First-principles data

Within DFT-r2SCAN, rhombohedral Na4Pm3TbS8 (R-3m) is found to have an average volume per atom of 23.8 Å³ per atom.
CaScIn2 (P4/mmm) was studied in DFT-r2SCAN, where its real part of the dielectric constant at a wavelength of 633 nm equals 0.88 and its imaginary part of the dielectric function at 633 nm equals 25.